Compound & Case & Theory & Remark & ΔBE(Ti 2p3/2) vs. the substrate peak [eV] \\
\hline
TiN(111) slab capped by a complete O plane in place of the next N plane, with one O–H bond per three capping O atoms & surface Ti atom (bonded to 3 O, and to Cl of the adsorbate; 0.6 Å above the adsorbate-free surface's top heavy atom) beside adsorbed atomic Cl, adsorbed at an areal density of 1.08/nm² & PBEsol ΔSCF on r2SCAN+rVV10 geometries & its lab check passed, but had no case like this; an idealized termination; a bond of the surface opens & 0.89 \\